## a free-standing (100) film of 6 cation layers cut from antipolar orthorhombic (Pbca) Hf0.5Zr0.5O2, indexed on a 10.0 × 5.2 × 5.1 Å cell, Hf and Zr in alternate planes, with 2 H2O taken up on each face per 27 Å² cell
r2SCAN+rVV10 results
remark: not checked against measurements; the bare film is only metastable; sensitive to the arrangement of H
ionisation energy change ΔIE from the bare film (bulk band-edge reference, two-face average): -0.50 eV

## free-standing (101) slab of tetragonal (P42/nmc) HfO2 with 5 cation layers, Miller indices referred to a 3.6 × 3.6 × 5.2 Å cell, NH substituted for O, 2 per 45 Å² surface cell on each side
r2SCAN+rVV10 results
remark: not checked against measurements; the bare film is only metastable; it may have no barrier to the lower form; sensitive to the arrangement of H; only metastable
ionisation energy change ΔIE from the bare film (bulk band-edge reference, two-face average): -0.98 eV

## free-standing (112) slab of tetragonal (P42/nmc) ZrO2 with 8 cation layers, Miller indices referred to a 3.6 × 3.6 × 5.2 Å cell, NH substituted for O, 1 per 37 Å² surface cell on each side
r2SCAN+rVV10 results
remark: not checked against measurements; the bare film is only metastable; sensitive to the arrangement of H
ionisation energy change ΔIE from the bare film (bulk band-edge reference, two-face average): -0.55 eV

## (100)-cut slab of alpha-PbO2-type GeO2 (Pbcn) with 6 cationic layers and vacuum on both sides, indexing cell 4.3 Å × 5.3 Å × 4.8 Å, H2O uptake of 3 per 25 Å² per side
one-shot HSE06 on r2SCAN+rVV10 orbitals and geometries results
remark: not checked against measurements; some molecules are loosely bound and turn easily; sensitive to the arrangement of H
ionisation energy change ΔIE from the bare film (bulk band-edge reference, two-face average): -1.96 eV